1. NbW4Mo3 (Pmmm): DFT (r2SCAN) shear modulus 132 GPa, Young's modulus 343 GPa, Poisson ratio 0.30, density 14.5 g/cm³, hydrostatic bulk modulus 282 GPa, universal anisotropy index 0.13
2. Cu15InZn4 (P4/mmm): DFT (r2SCAN) unscreened plasma energy of free electrons 8.03 eV, least unscreened plasma energy over polarisations 7.63 eV, lowest plasmon 10.46 eV, plasmonic quality −ε1/ε2 at 633 nm 3.9, sunlight absorbed by an opaque piece 18 %, daylight through a 10 nm film 50 %
3. MgIrPd2B (P4/mmm): DFT (r2SCAN) interband ε2 (3 eV) 11, interband ε2 (5 eV) 4.6
4. BiLiSTh (P4/nmm): DFT (r2SCAN) hole mass (in the ab plane) 0.23 m_e, hole mass (along c) 0.42 m_e
5. AsGeSbSr2 (P2_1/m): r²SCAN+rVV10 sunlight absorbed by an opaque piece 65 %, daylight through a 10 nm film 42 %, width of hyperbolic range 0.00 eV, mean interband ε2 from 800 to 2500 nm 6.8
6. La6InSb (P4/mmm): DFT (r2SCAN) colour CIELAB (L*) 84, colour CIELAB (a*) 1, colour CIELAB (b*) 8, colour CIELAB (C*) 9
7. C6H3N3O9 (P2_1): r²SCAN+rVV10 formation energy -0.38 eV/atom
8. FeHfSi2Zr (C2/m): DFT (r2SCAN) field gradient Vzz (Hf) 9.94 ×10²¹ V/m², field gradient's asymmetry (Hf) 0.74, quadrupole coupling size (Hf) 810 MHz, highest NQR line (Hf) 163 MHz, field gradient Vzz (Zr) -3.03 ×10²¹ V/m², field gradient's asymmetry (Zr) 0.70
9. Mn2O7P2 (P2_1/c): r²SCAN+U Neel temperature 5.8 K, mean field temperature 11 K, Curie Weiss temperature -1.7 K, magnon bandwidth 2.2 meV, fastest magnon speed 0.40 km/s, slowest magnon speed 0.10 km/s; vs expt.: Mn2O7P2 (C2/m): Néel temperature = 14 K, Curie-Weiss temperature = -23 K (fit 195-770 K)
10. Cl6GaK2Y (R3): r²SCAN+rVV10 formation energy -2.15 eV/atom
11. Sc5MgPd4 (P4/mmm): DFT (r2SCAN) interband ε2 (0.5 eV) 49, interband ε2 (0.75 eV) 24, interband ε2 (1 eV) 18, interband ε2 (1.25 eV) 11, interband ε2 (1.5 eV) 9.6, interband ε2 (2 eV) 7.5
12. CrLi9N5 (P-1): DFT (r2SCAN) electron mass (at 2° from the normal to the ac plane) 5.2 m_e, electron mass (at 13° from the normal to the bc plane) 6.3 m_e, electron mass (at 2° from c) 8.8 m_e